DFT results

| Formula | Symmetry | Theory | Remark | Enthalpy of formation [eV/atom] |
|---|---|---|---|---|
| LaRu4Y | F-43m | r²SCAN | - | -0.17 |
| AlGeRu4Zn2 | P4/mmm | SevenNet-l3i5 (machine-learned potential) | - | -0.20 |
| Ta2V2CN3 | P3m1 | HSE06 | doubtful: it includes the strain energy of another functional's geometry | -0.97 |
| AlAs5B2In2 | Cm | PET-MAD-S 1.6 (machine-learned potential) | - | -0.11 |
| Co2MgMn | P4/mmm | HSE06 | doubtful: it relaxed to a cell whose proportions differ from the given one's by over 8% | -0.01 |
| Fe3Mn5N2 | I4/mmm | LDA | doubtful: it includes the strain energy of another functional's geometry | -0.10 |
| C7Si4Ti3 | R3m | r²SCAN | - | -0.27 |
| Mo3Sb | Pm-3n | WC | - | 0.13 |
| BaLa2O2 | I4/mmm | BLYP | doubtful: it relaxed to a cell whose proportions differ from the given one's by over 8% | -2.31 |
| C3Ge5 | P-4m2 | rSCAN | doubtful: it includes the strain energy of another functional's geometry | 1.11 |
| CuIn2 | P4/nmm | r²SCAN+SOC | doubtful: it includes the strain energy of another functional's geometry | 0.05 |
| AuInO6Sc2 | P-1 | LDA | doubtful: it includes the strain energy of another functional's geometry | -2.52 |
| Si2Ta2W | P4/mbm | mBEEF | - | -0.34 |
| Al7AuBa2 | P-4m2 | HSE06 | doubtful: it includes the strain energy of another functional's geometry | -0.36 |
| Al2As3B2P | Cm | r²SCAN | - | -0.18 |
| Cr2CuMnN | P4/mmm | MACE-MPA-0 (machine-learned potential) | - | -0.22 |
| Ag3S3SeV | R3m | LDA | - | -0.39 |
| As4Hf3 | I-43d | r²SCAN+SOC | - | -0.90 |
| LiPt2Zn3Zr3 | P-62m | PET-OMAD-S (machine-learned potential) | - | -0.63 |
| Al2Ge4O11 | P-1 | PBEsol | doubtful: it includes the strain energy of another functional's geometry | -1.96 |
| O6PScSr2 | Fm-3m | PBEsol | - | -2.99 |
| Cu7Ni | Fm-3m | r²SCAN | - | 0.01 |
| CaInLiZr | F-43m | optB88-vdW | - | -0.04 |
| AlCuNiTi | F-43m | HSE06 | doubtful: it includes the strain energy of another functional's geometry | -0.49 |